Computed values

onefold-coordinated O dangling bond (one Si neighbour) near the interface of SiO2 on Si(001), model 2, 3.4 Å into the amorphous SiO2 from interface 2, total charge 0, reaction: O-H + H′2 → O-H′ + HH′ / HISS + transition-state theory with a kT/h prefactor (remark: one path at one site in one model; the same calculation in HSE06 missed its lab check) / log10 of the zero-point-corrected forward rate per second (at 125 °C): -21.4 / log10 of the zero-point-corrected forward rate per second (at 400 °C): -7.2 / log10 of the zero-point-corrected reverse rate per second (at 125 °C): -21.7 / log10 of the zero-point-corrected reverse rate per second (at 400 °C): -7.3